clean Ta(110) surface, surface Ta atom (bonded to 10 Ta, and to N of the adsorbate; 0.1 Å above the adsorbate-free surface's top heavy atom; one of 2 alike) beside the adsorbed product of the step N2H4 → NHNH2* + H* (N2H4 dissociates at a bond to H), θ = 0.81 nm⁻²
functional: r2SCAN+rVV10
remark: the product may have lower forms
shortest Ta–Ta bond length: 2.81 angstrom
longest Ta-Ta bond distance: 3.32 angstrom
Ta–N(ads) bond length: 2.20 angstrom